{"compound": "ThY4As5", "space_group": "Immm", "method": "r²SCAN", "r2SCAN product λ⟨ω²⟩ of EPC constant and mean square phonon frequency [meV²]": 67, "logarithmic average phonon frequency ω_log in r2SCAN [meV]": 18.3}
{"compound": "Ag3Cd", "space_group": "I4/mmm", "method": "r²SCAN", "r2SCAN product λ⟨ω²⟩ of EPC constant and mean square phonon frequency [meV²]": 31, "logarithmic average phonon frequency ω_log in r2SCAN [meV]": 10.8}
{"compound": "HfScGe4", "space_group": "Amm2", "method": "r²SCAN", "r2SCAN product λ⟨ω²⟩ of EPC constant and mean square phonon frequency [meV²]": 136, "logarithmic average phonon frequency ω_log in r2SCAN [meV]": 17.9}